Calculated properties

r2SCAN meta-GGA run on ScZn/AlGaN2(10-10) Schottky junction finished: interface energy = -0.98 J/m²
r²SCAN+rVV10 run on GeTe(111) (Fm-3m) covered by Co2B(110) (I4/mcm) finished: minimum interfacial distance = 2.26 Å, interface dipole barrier = 0.31 eV
HSE06 + spin-orbit coupling run on ZnxCd1−xTe (x = 0.0625)/CdxMg1−xTe (x = 0.6875), coherently strained to (110)-oriented CdTe finished: conduction band step from Zn0.0625Cd0.9375Te to Cd0.6875Mg0.3125Te = 0.255 eV, valence band step from Cd0.6875Mg0.3125Te to Zn0.0625Cd0.9375Te = 0.204 eV, calculated band gap Eg of Zn0.0625Cd0.9375Te = 1.257 eV, calculated band gap Eg of Cd0.6875Mg0.3125Te = 1.716 eV
r²SCAN with hybrid band edges run on 4H-SiC with an a-Zr0.6Sm0.4O1.8 overlayer (remark: a learned potential made the glass; this method failed a lab check: barrier for electrons; 4f levels left out) finished: CBO (Zr0.6Sm0.4O1.8 relative to 4H-SiC) = 0.418 eV
dielectric-dependent PBE0 run on amorphous HfO2 on Ge (remark: a learned potential made the glass; this method failed its lab check) finished: calculated insulator band gap = 6.232 eV
r2SCAN meta-GGA run on Au/AlGaSb2(110) Schottky junction finished: interface energy = 0.08 J/m²
r2SCAN meta-GGA run on Si→Sb substitution at the NiSi(101)/Si(111) junction interface, 0.97 × 10¹⁴ atoms per square centimeter (remark: an idealized interface; this method failed its lab check) finished: interfacial segregation energy (Si bulk reference) = -0.88 eV, segregation energy from bulk NiSi = -1.31 eV, ΔΦBn (doped − undoped) = 0.01 eV
r²SCAN+rVV10 run on TeO3(10-11) (R-3c) covered by RhSi(100) (P213) finished: minimum interfacial distance = 1.61 Å, interface dipole barrier = -1.45 eV
HSE06 + spin-orbit coupling run on In0.5625Al0.1875Ga0.25As/Al0.75Ga0.25As0.5625Sb0.4375, coherently strained to (001)-oriented InP finished: conduction band step from In0.5625Al0.1875Ga0.25As to Al0.75Ga0.25As0.5625Sb0.4375 = 0.786 eV, valence band step from Al0.75Ga0.25As0.5625Sb0.4375 to In0.5625Al0.1875Ga0.25As = -0.124 eV, calculated band gap Eg of In0.5625Al0.1875Ga0.25As = 0.882 eV, calculated band gap Eg of Al0.75Ga0.25As0.5625Sb0.4375 = 1.544 eV
r²SCAN+rVV10 with HSE06 band edges run on Al2O3(0001) (R-3c)/CaMg2N2(0001) (P-3m1) heterostructure finished: valence band step from CaMg2N2 to Al2O3 = -4.68 eV, conduction band step from CaMg2N2 to Al2O3 = 0.21 eV
r²SCAN+rVV10 run on BaSi2O5(100) (Pnma) covered by Mg4Nb2O9(0001) (P-3c1) finished: work of separation = 1.29 J/m², minimum interfacial distance = 2.01 Å, interface dipole barrier = 1.97 eV
r²SCAN+rVV10 run on SrIn2P2(0001) (P63/mmc) covered by Pd2B(110) (Pnnm) (remark: this method failed a lab check: work of separation) finished: work of separation = 2.35 J/m²
r²SCAN+rVV10 run on F-43m CdS(110) on Pnma LaScO3(001) finished: work of separation = 1.22 J/m², minimum interfacial distance = 2.28 Å, interface dipole barrier = 0.88 eV
r²SCAN+rVV10 run on MgAl2O4(110) (Fd-3m) covered by CaSnO3(10-14) (R-3) finished: work of separation = 2.14 J/m², minimum interfacial distance = 1.89 Å, interface dipole barrier = -0.47 eV
r2SCAN meta-GGA run on crystalline HfWC2 on amorphous HfO2 (remark: a learned potential made the glass) finished: vacuum WF of the gate electrode with the dielectric removed = 3.441 eV, unrelaxed interfacial separation energy per unit area = 2.073 J/m²
r2SCAN meta-GGA run on W3Rh in contact with a-HfO2 (remark: a learned potential made the glass; this method failed a lab check: effective work function on HfO₂) finished: effective work function = 3.929 eV